| compound | space group | case | method | result |
|---|---|---|---|---|
| (110)-oriented La8AgCu2 surface | C2/m | 5.0 Å thick film | r2SCAN | work function 2.62 eV |
| (001)-oriented Ba2AgO4 surface | I4/mmm | 6.4 Å thick film | SevenNet-l3i5 (machine-learned potential) | surface energy 0.34 J/m² |